DFT (PBEsol) gives Hf₄Pt₃Pd [Pm, No. 6] an E_f of -1.01 eV/atom.
optB86b-vdW+U predicts that U3O8 [Cmmm] (started as C222) (remark: doubtful: it includes the strain energy of another functional's geometry) has a total-energy difference E − E_Cmmm of 0.05 meV/atom.